Compound & Symmetry & Case & Theory & Surface energy per unit area [J m⁻²] \\
\hline
tetragonal Cs2TiBr5I(100) & I4mm & 11.5 Å thick layer & r²SCAN & 0.10 \\
Y6C2NTe3 & C2/m & (010) surface, 11.3 Å film & r²SCAN & 1.20 \\